Simulation summary

* reaction Rh(CH2CHCHCH2)(Cp)* → Rh(CH2CHCHCH2)* + (Cp)* on Rh(111): harmonic transition-state theory on optB88-vdW//rev-vdW-DF2 (remark: the same calculation in rev-vdW-DF2 missed its lab check on barriers; the saddle has no imaginary mode on a rigid slab) decadic logarithm of the forward rate coefficient in s⁻¹ at 200 °C 12.5, decadic logarithm of the forward rate coefficient in s⁻¹ at 300 °C 12.5, decadic logarithm of the forward rate coefficient in s⁻¹ at 400 °C 12.4, common logarithm of the rate constant of the back reaction in s⁻¹ per site, at 300 °C and unit coverages 7.5, log10 of the reactive uptake coefficient per gas-surface collision at T = 300 °C 0.0
* SiO₂ (amorphous, Si:OH = 6:1, model formula Si₃₆O₇₅H₆), reaction Si-O + HCl → Si-Cl + H-O of one molecule with one Si-O bond, at one 1.6 Å bond picked as typical, with the attacked Si bonded to 4 O, and the leaving O to 2 Si at an angle of 150° to the bond, with the molecule beside it, before it reacts: r²SCAN+rVV10 (remark: the glass is a bond-switching model) q_Bader(attacked Si) 3.27 e, QTAIM charge of the leaving O atom -1.64 e, net atomic charge of the molecule's Cl from Bader analysis -0.36 e, transferred-H Bader charge 0.36 e